Simulation summary

Hf₃ZrS₈ [C2/m]; LDA (remark: doubtful: it includes the strain energy of another functional's geometry); total energy with respect to the R3̄m-ordered phase: -0.102 meV per atom
Ni₂TeSe₃ [C2/m]; r2SCAN+D3(BJ) (remark: doubtful: the cells may differ in a second way, such as a distortion that only some of them made, so their differences needn't come from the stated change); total energy with respect to the R3̄m-ordered phase: -35.41 meV per atom
Ba2PdS [P4/mmm]; PBEsol; total energy with respect to the R3̄m-ordered phase: -19.98 meV per atom
SnGeSe2 [Imma]; optB88-vdW (remark: doubtful: it includes the strain energy of another functional's geometry); total energy with respect to the R3̄m-ordered phase: 10.62 meV per atom
Ba₂Ir₃Pt [C2/c]; PBEsol (remark: doubtful); total energy with respect to the R3̄m-ordered phase: 1.672 meV per atom
CaHfN₂ [Imma], P1̄ configuration; HSE06 (remark: doubtful: it includes the strain energy of another functional's geometry); total energy with respect to the R3̄m-ordered phase: 184.9 meV per atom
La4AgZn2Al [C2/m], C2/m order; HSE06 (remark: doubtful: it includes the strain energy of another functional's geometry); total energy with respect to the R3̄m-ordered phase: -2.097 meV per atom
Ca2BiI [Imma]; HSE06 (remark: doubtful: it includes the strain energy of another functional's geometry); total energy with respect to the R3̄m-ordered phase: 34.78 meV per atom
La2AsBi [Fd-3m]; PBEsol; total energy with respect to the R3̄m-ordered phase: 0.788 meV per atom
Ba₄AgAu₂Bi [R3m], ordered, space group R3m, 50% unlike pairs; HSE12s (remark: doubtful: it includes the strain energy of another functional's geometry); total energy with respect to the R3̄m-ordered phase: 0.165 meV per atom
Pt₃PdSe₈ [C2/m]; CHGNet 0.3.0 (machine-learned potential) (remark: doubtful: it includes the strain energy of another functional's geometry); total energy with respect to the R3̄m-ordered phase: -0.364 meV per atom
TiAg [Imma]; HSE12s (remark: doubtful: it includes the strain energy of another functional's geometry); total energy with respect to the R3̄m-ordered phase: -169.3 meV per atom
Pb2SnCdTe4 [R3m], R3m order with 20% unlike pairs; r2SCAN; total energy with respect to the R3̄m-ordered phase: 1.587 meV per atom
Na₂BrI [Imma]; HSE06; total energy with respect to the R3̄m-ordered phase: 5.427 meV per atom
AgSn₂Sb [R3̄m], ordered, space group P2/m, 50% unlike pairs; PET-MAD-S 1.6 (machine-learned potential); total energy with respect to the R3̄m-ordered phase: -0.374 meV per atom
silver indium diselenide [P4/mmm]; RPA@r2SCAN; total energy with respect to the R3̄m-ordered phase: 98.95 meV per atom
IrCo₂PdGa₄ [C2]; HSE06 (remark: doubtful: it includes the strain energy of another functional's geometry); total energy with respect to the R3̄m-ordered phase: -0.148 meV per atom
Sb2AsTe [P2/m], P2/m order with 67% unlike pairs; RPA@r2SCAN (remark: doubtful: it includes the strain energy of another functional's geometry); total energy with respect to the R3̄m-ordered phase: 57.30 meV per atom
PdAu [Fd3̄m]; WC (remark: doubtful: it includes the strain energy of another functional's geometry); total energy with respect to the R3̄m-ordered phase: -1.164 meV per atom
ZrTi₃S₈ [P2/m]; HSE03 (remark: doubtful: it includes the strain energy of another functional's geometry); total energy with respect to the R3̄m-ordered phase: 2.804 meV per atom
CaZrN₂ [P4/mmm], ordered, space group P2/m, 67% unlike pairs; HSE06 (remark: doubtful: it includes the strain energy of another functional's geometry); total energy with respect to the R3̄m-ordered phase: 296.2 meV per atom
Pb₄STe₃ [R3̄m], ordered, space group R3m, 12% unlike pairs; GFN1-xTB (tight binding) (remark: doubtful: it includes the strain energy of another functional's geometry); total energy with respect to the R3̄m-ordered phase: 2.799 meV per atom
Zr₃TaSe₈ [P2/m]; rVV10 (remark: doubtful); total energy with respect to the R3̄m-ordered phase: 3.919 meV per atom
AgYPo₂ [Fd3̄m]; r2SCANh (remark: doubtful: it includes the strain energy of another functional's geometry); total energy with respect to the R3̄m-ordered phase: 0.494 meV per atom